Q: What does PBEsol+DMFT give for Fe2Pt2PdNi3 (C2/m)?
A: The long-time d-shell moment in the paramagnet (maximum over sites) is 2.763 Bohr magnetons and the largest instantaneous d-electron local moment is 2.931 Bohr magnetons.

Task: estimate the PBEsol+DMFT result for BaCoO3 (Cmcm).
Answer: long-time d-shell moment in the paramagnet (maximum over sites) 1.110 Bohr magnetons, largest instantaneous d-electron local moment 1.684 Bohr magnetons and effective mass enhancement 4.019

Task: estimate the PBEsol+DMFT result for Ni5Si (P-62m).
Answer: long-time d-shell moment in the paramagnet (maximum over sites) 0.155 Bohr magnetons and largest instantaneous d-electron local moment 1.015 Bohr magnetons

Task: estimate the PBEsol+DMFT result for the Fe_Mn defect (4-fold site) in Mn5NiS8 (I-4m2) (site fraction 1/10).
Answer: long-time d-shell moment in the paramagnet (maximum over sites) 3.625 Bohr magnetons and largest instantaneous d-electron local moment 3.794 Bohr magnetons

Task: estimate the PBEsol+DMFT result for CuNb2Se6 (C2/m).
Answer: long-time d-shell moment in the paramagnet (maximum over sites) 0.114 Bohr magnetons, largest instantaneous d-electron local moment 1.683 Bohr magnetons and effective mass enhancement 1.038

Task: estimate the PBEsol+DMFT result for the Ru_Co defect in Ti2CoAl3 (P63/mmc) (x_Ru = 25%).
Answer: long-time d-shell moment in the paramagnet (maximum over sites) 0.417 Bohr magnetons and largest instantaneous d-electron local moment 1.669 Bohr magnetons

Task: estimate the PBEsol+DMFT result for Ti2CoCu(110) (P4mm) (t_film = 4.3 Å).
Answer: long-time d-shell moment in the paramagnet (maximum over sites) 0.308 Bohr magnetons, largest instantaneous d-electron local moment 1.718 Bohr magnetons and effective mass enhancement 1.348

Task: estimate the PBEsol+DMFT result for AlVNb2O8 (Cm).
Answer: long-time d-shell moment in the paramagnet (maximum over sites) 1.903 Bohr magnetons and largest instantaneous d-electron local moment 2.132 Bohr magnetons